Computed values

Task: estimate the rVV10 result for TaSn2(101) surface (space group I4/mcm, #140) (10.8 Å film).
Answer: density of states N(E) averaged over approximately EF ± 0.2 eV 0.602 states/eV per atom

Task: estimate the PBEsol result for a neutral missing As atom (VAs) in B2PAs (space group Cm, #8) (under +1.2% of biaxial strain in the (10-10) plane ({211} on the underlying cubic axes), 36-atom cell, from the pure elements).
Answer: ΔEf 5.30 eV

Task: estimate the PBEsol result for a Mg dopant on a Zn site (MgZn) in ZrCo2Zn (space group P4/mmm, #123) (1 in 8).
Answer: ΔE_sub 0.65 eV

Task: estimate the PBEsol result for V5Ru6Si (space group Cmmm, #65).
Answer: V/N 12.9 Å³/atom

Task: estimate the PBEsol result for CoAlGe (space group P4/nmm, #129).
Answer: elastic modulus C13 86.86 GPa, elastic modulus C33 319.3 GPa, elastic modulus C44 61.05 GPa, max. atomic spin moment ms 0.412 μB, Poisson's ratio (Voigt–Reuss–Hill average) 0.276 and vL (polycrystal) 6.024 km s⁻¹

Task: estimate the optB88-vdW result for Ga3AlN4(11-20) surface (space group R3m, #160) (6.3 Å film) (remark: doubtful: it includes the strain energy of another functional's geometry).
Answer: surface energy σ 2.22 J/m2

Q: What does r2SCAN give for Ti2VGe6(001) surface (space group C222, #21) (20.0 Å film)?
A: The ⟨dNN⟩ is 2.602 Å, the extent of the slab's atomic coordinates along the surface normal is 17.96 Å and the closest atom–atom distance is 2.577 Å.

Task: estimate the RPA@r2SCAN result for CaSnSe2 (space group P4/mmm, #123).
Answer: mixing energy relative to SnSe and CaSe in the Fm-3m structure 7.361 meV per atom

Task: estimate the r2SCAN result for a S dopant on an O site (SO) (site 1 of 2) in CrO2F2 (space group P21/c, #14) (1 in 16) (remark: doubtful: it includes the strain energy of another functional's geometry).
Answer: ΔE_sub 2.10 eV

Task: estimate the BEEF-vdW result for Ir5InGa4(101) surface (space group P4/mmm, #123) (11.8 Å film).
Answer: vacuum work function 4.50 eV

Q: What does HSE06 give for Mo2CrRuN4 (space group P3m1, #156) (remark: doubtful: it includes the strain energy of another functional's geometry)?
A: The formation energy is 0.02 eV atom⁻¹.

Task: estimate the HSE06 result for Ru substituting for Sn in LiNbO3-type ZnSnO3 (space group R3c) (1 in 8) (remark: doubtful: it includes the strain energy of another functional's geometry).
Answer: ΔE_sub 2.44 eV

Q: What does PBEsol give for a Pd dopant on a Cu site (PdCu) in Nb5Cu4Si4 (space group I4/m, #87) (1 in 12)?
A: The density of states N(E) averaged over approximately EF ± 0.4 eV is 0.362 states/eV per atom.

Q: What does EV93 give for a neutral missing Mn atom (VMn) (next to 8 Al and 4 Mn) in Mn4GaAl3 (space group Pmmm, #47) (32-atom cell)?
A: The density of states N(E) averaged over approximately EF ± 0.4 eV is 0.583 states/eV per atom, the electron spin polarization in an energy window around EF is -36.07 %, the net magnetic moment of the simulation cell (spin only) is 38.62 μB and the max. atomic spin moment ms is 2.858 μB.

Task: estimate the r2SCAN+rVV10+SOC result for LaYPo2 (space group P4/mmm) (remark: doubtful: the cell and its end members may not have kept one structure).
Answer: mixing energy relative to LaPo and YPo in the Fm-3m structure 27.98 meV per atom

Q: What does rVV10 give for neutral antisite Se on the Te sublattice (SeTe) (site 6 of 8) in Bi4Sb2SeTe8 (space group P3m1, #156) (45-atom cell, from the pure elements)?
A: The ΔEf is -0.19 eV.

Task: estimate the r2SCAN result for Sc2Zr2O7(110) surface (space group C2/m, #12) (10.6 Å film) (remark: doubtful: the reference from which the result counts may be unsound).
Answer: surface energy σ 0.89 J/m2

Q: What does PET-OMat-S (machine-learned potential) give for a neutral Y-on-Ni antisite (next to 12 Ni, 1 Si and 1 Y) in YNi11Si (space group C2/m) (26-atom cell, from the pure elements)?
A: The ΔEf is -0.67 eV.

Q: What does PBEsol give for Zr2TiGe2(100) surface (space group P4/mbm, #127) (10.4 Å film)?
A: The computed energy band gap is 0.00 eV.

Q: What does r2SCAN give for AlGaBi2O8 (space group Immm)?
A: The crystal density is 7.735 g cm⁻³, the ⟨dNN⟩ is 1.960 Å, the lattice parameter along the a axis is 6.393 Å, the b-axis length is 6.513 Å, the c lattice constant is 6.627 Å and the average bond length from Ga to its 6 closest atoms is 2.000 Å.

Task: estimate the HSE06 result for Ge2O3 (space group R-3, #148).
Answer: electron effective mass 1.13 m₀

Task: estimate the LDA result for Zr4CoGa (space group P4/mcc, #124).
Answer: density of states N(E) averaged over approximately EF ± 0.4 eV 1.287 states/eV per atom

Task: estimate the PET-OMat-S (machine-learned potential) result for Y2MnSe4 (space group Fd-3m).
Answer: formation energy -1.48 eV atom⁻¹

Task: estimate the HSE06 result for Cl substituting for S (site 3 of 5) in a sheet of Hf2Zr2S5Te3 (1 in 15) (remark: doubtful: it includes the strain energy of another functional's geometry).
Answer: ΔE_sub -0.18 eV

Task: estimate the HSE06 result for the (11-20) surface of Ni3Si4 (space group R-3m) (5.4 Å film).
Answer: density of states N(E) averaged over approximately EF ± 0.2 eV 0.253 states/eV per atom

Task: estimate the r2SCAN result for neutral antisite Cu on the In sublattice (CuIn) (12-fold site) in YCuIn5 (space group P4/mmm, #123) (28-atom cell).
Answer: density of states N(E) averaged over approximately EF ± 0.4 eV 0.405 states/eV per atom

Task: estimate the r2SCAN result for a neutral missing Ba atom (VBa) (next to 2 Au and 1 Rh) in Ba8RhAu2Cu (space group P2/m, #10) (24-atom cell).
Answer: density of states N(E) averaged over approximately EF ± 0.4 eV 0.698 states/eV per atom

As measured, undoped Mg2SiO4 (forsterite, Pnma) has a band gap of 8.8 eV.
Task: estimate the HSEsol result for a Ni dopant on a Si site (NiSi) in Mg2SiO4 (space group Cmc21, #36) (1 in 6) (remark: doubtful: the cell isn't fully relaxed).
Answer: computed largest energy gap near the Fermi level 3.564 eV and computed highest occupied to lowest unoccupied eigenvalue gap 2.661 eV

Task: estimate the PBEsol result for HfTa2WSi2 (space group Fmm2, #42).
Answer: density of states N(E) averaged over approximately EF ± 0.4 eV 0.611 states/eV per atom, polycrystalline shear modulus in the Voigt-Reuss-Hill approximation 113.2 GPa, VRH Young's modulus 289.4 GPa, Poisson's ratio (Voigt–Reuss–Hill average) 0.279, vL (polycrystal) 5.211 km s⁻¹ and polycrystalline shear wave velocity 2.887 km s⁻¹

Task: estimate the r2SCAN result for a Re dopant on a Pb site (RePb) in rock-salt PbTe (space group Fm-3m, #225) (6.25% Re).
Answer: net magnetic moment of the simulation cell (spin only) 1.049 μB and max. atomic spin moment ms 0.879 μB

Q: What does PBEsol give for RhCo2(100) surface (space group P4/nmm, #129) (10.3 Å film)?
A: The total magnetic moment per atom is 1.22 μB per atom.

Task: estimate the HSE06 result for Ti4Mo3(100) surface (space group C2/m, #12) (9.5 Å film).
Answer: vacuum work function 3.69 eV